First-principles data

Compound & Space group & Functional & Optical transition energy (median) [eV] \\
\hline
ordered CdS0.75Se0.25 & Cm & GW (G₀W₀@HSE06) & 6.851 \\
Sn4Ge4SeSTe6 & Pm & hybrid DFT (HSE06) & 1.642 \\
I2 P1 Sb1 Zn2 & Pm & HSE06+D3(BJ) & 4.994 \\
Sn2PbGe2STe4 & P1 & SOGGA & 1.809 \\